First-principles data

Formula & Case & Method & Remark & Result \\
\hline
amorphous In-Ga-Zn oxide (In:Ga:Zn = 3:2:1) & In atom (bonded to 5 O; 2.58 Å from the defect) at interstitial H (charge +1; as a hydroxyl; nearest metals Ga at 2.4 Å, In at 2.6 Å, Zn at 2.6 Å, Ga at 2.8 Å and In at 3.1 Å) & r2SCAN & not checked against measurements; a learned potential made the glass; without the cell's charged background, about 0.2 eV higher per unit of positive charge; with the core hole its sign may differ & initial-state In 1s core-level binding energy shift relative to the In average in the defect-free film 0.33 eV; defect-induced initial-state shift in the In 1s binding energy of the same atom 0.14 eV \\
amorphous 10:1:1 indium-gallium-zinc oxide & In atom (bonded to 6 O; 3.17 Å from the defect) at interstitial H (charge -1; as a hydroxyl; nearest metals In at 2.6 Å, Zn at 2.6 Å, In at 2.7 Å, In at 2.8 Å and Zn at 2.9 Å) & r2SCAN & not checked against measurements; a learned potential made the glass; it may ionize in a larger cell; metals trap two of the electrons, and in HSE06 such forms are almost never as stable as charge +1; without the cell's charged background, about 0.2 eV higher per unit of positive charge; with the core hole its sign may differ & initial-state In 1s core-level binding energy shift relative to the In average in the defect-free film -0.58 eV; defect-induced initial-state shift in the In 1s binding energy of the same atom -0.35 eV \\
amorphous InGaZnO4 (cooled at 3 K/ps) & In atom (bonded to 6 O; to 5 O without the defect; 2.88 Å from the defect) at interstitial H (charge -1; as a hydroxyl; nearest metals Ga at 2.4 Å, Zn at 2.6 Å, Ga at 2.6 Å, In at 2.7 Å and In at 2.9 Å) & r2SCAN & not checked against measurements; a learned potential made the glass; metals trap two of the electrons, and in HSE06 such forms are almost never as stable as charge +1; includes a lasting rearrangement of the glass; without the cell's charged background, about 0.2 eV higher per unit of positive charge; with the core hole its sign may differ & initial-state In 1s core-level binding energy shift relative to the In average in the defect-free film 0.19 eV; defect-induced initial-state shift in the In 1s binding energy of the same atom 0.06 eV \\
amorphous In2O3 & In atom (bonded to 5 O; 2.92 Å from the defect) at an O vacancy holding one H (charge -1; as H on metal; the missing O was bonded to 3 In; nearest metals In at 1.8 Å, In at 1.9 Å, In at 2.2 Å, In at 3.5 Å and In at 3.5 Å) & r2SCAN & not checked against measurements; a learned potential made the glass; it may ionize in a larger cell; metals trap two of the electrons, and in HSE06 such forms are almost never as stable as charge +1; without the cell's charged background, about 0.2 eV higher per unit of positive charge; with the core hole its sign may differ & initial-state In 1s core-level binding energy shift relative to the In average in the defect-free film 0.14 eV; defect-induced initial-state shift in the In 1s binding energy of the same atom 0.06 eV \\
In-Zn-O in the amorphous phase (In:Zn at. ratio 2:1) & In atom (bonded to 6 O; 3.37 Å from the defect) at interstitial H (charge -1; as H on metal; nearest metals Zn at 1.7 Å, In at 1.8 Å, Zn at 3.0 Å, In at 3.2 Å and In at 3.3 Å) & r2SCAN & not checked against measurements; a learned potential made the glass; usually not the lowest form at this charge; without the cell's charged background, about 0.2 eV higher per unit of positive charge; with the core hole its sign may differ & initial-state In 1s core-level binding energy shift relative to the In average in the defect-free film 0.12 eV; defect-induced initial-state shift in the In 1s binding energy of the same atom 0.15 eV \\
amorphous 4:2:3 indium-gallium-zinc oxide & In atom (neighbours O at 2.15, 2.16, 2.17, 2.30 and 2.31 Å; H at 1.85 Å; nearest metal Ga at 3.12 Å; 1.85 Å from the defect) at an O vacancy holding two H (charge 0; as two H on metals; the missing O was bonded to 4 In; nearest metals In at 2.1 Å, In at 2.2 Å, In at 2.6 Å, In at 2.6 Å and In at 3.3 Å) & r2SCAN & not checked against measurements; a learned potential made the glass; with the core hole its sign may differ & initial-state In 1s core-level binding energy shift relative to the In average in the defect-free film 0.23 eV; defect-induced initial-state shift in the In 1s binding energy of the same atom 0.23 eV \\
amorphous 2:1:2 indium-gallium-zinc oxide & In atom (neighbours O at 2.08, 2.13, 2.19, 2.26, 2.28 and 2.29 Å; nearest metal Ga at 3.00 Å; 3.1 Å from the defect) at interstitial H (charge +1; as a hydroxyl; nearest metals Ga at 2.3 Å, Ga at 2.3 Å, Zn at 2.7 Å, In at 2.8 Å and Zn at 3.0 Å) & r2SCAN & not checked against measurements; a learned potential made the glass; without the cell's charged background, about 0.2 eV higher per unit of positive charge; with the core hole its sign may differ & initial-state In 1s core-level binding energy shift relative to the In average in the defect-free film -0.08 eV; defect-induced initial-state shift in the In 1s binding energy of the same atom 0.31 eV \\
amorphous 5:1:3 indium-gallium-zinc oxide & In atom (neighbours O at 2.09, 2.09, 2.12, 2.17 and 2.18 Å; nearest metal Zn at 3.21 Å), pristine, quenched model 1 & r2SCAN & not checked against measurements; a learned potential made the glass & initial-state In 1s core-level binding energy shift relative to the In average in the defect-free film 0.10 eV \\
In-Zn-O in the amorphous phase (In:Zn at. ratio 1:2) & In atom (bonded to 5 O; 3.83 Å from the defect) at an O vacancy holding one H (charge +1; as H on metal; the missing O was bonded to 1 In and 2 Zn; nearest metals Zn at 1.9 Å, In at 2.0 Å, Zn at 2.0 Å, In at 3.2 Å and Zn at 3.3 Å) & r2SCAN & not checked against measurements; a learned potential made the glass; without the cell's charged background, about 0.2 eV higher per unit of positive charge; with the core hole its sign may differ & initial-state In 1s core-level binding energy shift relative to the In average in the defect-free film 0.11 eV; defect-induced initial-state shift in the In 1s binding energy of the same atom 0.08 eV \\
In-Ga-O in the amorphous phase (In:Ga at. ratio 3:1) & In atom (bonded to 5 O; 2.65 Å from the defect) at interstitial H (charge -1; as a hydroxyl; nearest metals In at 2.6 Å, In at 2.6 Å, In at 3.2 Å, Ga at 3.2 Å and In at 3.3 Å) & r2SCAN & not checked against measurements; a learned potential made the glass; it may ionize in a larger cell; metals trap two of the electrons, and in HSE06 such forms are almost never as stable as charge +1; without the cell's charged background, about 0.2 eV higher per unit of positive charge; with the core hole its sign may differ & initial-state In 1s core-level binding energy shift relative to the In average in the defect-free film 0.04 eV; defect-induced initial-state shift in the In 1s binding energy of the same atom 0.33 eV \\
In-Zn-O in the amorphous phase (In:Zn at. ratio 5:1) & In atom (bonded to 6 O; 3.88 Å from the defect) at an O vacancy (charge 0; the missing O was bonded to 4 In; nearest metals In at 2.1 Å, In at 2.2 Å, In at 2.6 Å, In at 2.7 Å and Zn at 3.3 Å) & r2SCAN & not checked against measurements; a learned potential made the glass; the structure isn't a minimum in HSE06; with the core hole its sign may differ & initial-state In 1s core-level binding energy shift relative to the In average in the defect-free film 0.10 eV; defect-induced initial-state shift in the In 1s binding energy of the same atom 0.17 eV \\
amorphous In-Ga-Zn oxide (In:Ga:Zn = 4:1:1) & In atom (bonded to 5 O; 2.74 Å from the defect) at interstitial H (charge -1; as a hydroxyl; nearest metals Ga at 2.3 Å, In at 2.4 Å, In at 2.6 Å, Zn at 2.7 Å and In at 2.7 Å) & r2SCAN & not checked against measurements; a learned potential made the glass; metals trap two of the electrons, and in HSE06 such forms are almost never as stable as charge +1; without the cell's charged background, about 0.2 eV higher per unit of positive charge; with the core hole its sign may differ & initial-state In 1s core-level binding energy shift relative to the In average in the defect-free film -0.21 eV; defect-induced initial-state shift in the In 1s binding energy of the same atom 0.02 eV \\
amorphous In-Ga-Zn oxide (In:Ga:Zn = 2:1:3) & In atom (bonded to 5 O; 3.25 Å from the defect) at an O vacancy holding one H (charge +1; as H on metal; the missing O was bonded to 1 In, 2 Ga and 1 Zn; nearest metals Ga at 1.8 Å, Zn at 2.0 Å, Ga at 2.3 Å, In at 2.6 Å and In at 3.3 Å) & r2SCAN & not checked against measurements; a learned potential made the glass; without the cell's charged background, about 0.2 eV higher per unit of positive charge; with the core hole its sign may differ & initial-state In 1s core-level binding energy shift relative to the In average in the defect-free film 0.32 eV; defect-induced initial-state shift in the In 1s binding energy of the same atom 0.16 eV \\
amorphous In-Ga-Zn oxide (In:Ga:Zn = 5:1:6) & In atom (with a share of the trapped electrons; neighbours O at 2.07, 2.11 and 2.14 Å; H at 2.40 Å; nearest metal In at 2.79 Å; 2.09 Å from the defect) at an O vacancy holding one H (charge -1; as H on metal; the missing O was bonded to 2 In and 2 Zn; nearest metals Zn at 2.0 Å, Zn at 2.1 Å, In at 2.1 Å, In at 2.3 Å and In at 3.7 Å) & r2SCAN & not checked against measurements; a learned potential made the glass; metals trap two of the electrons, and in HSE06 such forms are almost never as stable as charge +1; includes a lasting rearrangement of the glass; without the cell's charged background, about 0.2 eV higher per unit of positive charge; with the core hole its sign may differ & initial-state In 1s core-level binding energy shift relative to the In average in the defect-free film 0.29 eV; defect-induced initial-state shift in the In 1s binding energy of the same atom 0.71 eV \\
In-Ga-O in the amorphous phase (In:Ga at. ratio 1:1) & In atom (bonded to 6 O; 2.74 Å from the defect) at interstitial H (charge +1; as a hydroxyl; nearest metals In at 2.6 Å, In at 2.7 Å, In at 2.7 Å, In at 3.0 Å and Ga at 3.0 Å) & r2SCAN & not checked against measurements; a learned potential made the glass; includes a lasting rearrangement of the glass; without the cell's charged background, about 0.2 eV higher per unit of positive charge; with the core hole its sign may differ & initial-state In 1s core-level binding energy shift relative to the In average in the defect-free film 0.14 eV; defect-induced initial-state shift in the In 1s binding energy of the same atom -0.04 eV \\
amorphous In-Ga-Zn oxide (In:Ga:Zn = 2:2:1) & In atom (bonded to 5 O; 3.98 Å from the defect) at interstitial H (charge -1; as H on metal; nearest metals Ga at 1.6 Å, In at 2.7 Å, Zn at 2.8 Å, In at 3.1 Å and Ga at 3.5 Å) & r2SCAN & not checked against measurements; a learned potential made the glass; usually not the lowest form at this charge; includes a lasting rearrangement of the glass; without the cell's charged background, about 0.2 eV higher per unit of positive charge; with the core hole its sign may differ & initial-state In 1s core-level binding energy shift relative to the In average in the defect-free film 0.18 eV; defect-induced initial-state shift in the In 1s binding energy of the same atom 0.07 eV \\